Simulation summary

rutile zinc(II) fluoride by HSE06@PBE -> theoretical electronic band gap 6.1 eV [experiment: band gap 7.0 eV]
PdNi2 (P-3m1), (11-20) surface, 5.3 Å film by GGA-PBE -> theoretical electronic band gap 0.0 eV
Sn2S3Se (Cm, No. 8), sheet, 1 ML by DFT-LDA -> theoretical electronic band gap 1.0 eV
B2 CoTi (Pm-3m), (110) surface, 4.2 Å film by GGA-PBE -> theoretical electronic band gap 0.0 eV [experiment: bulk CoTi (Pm-3m): band gap 0 eV (a metal, no gap)]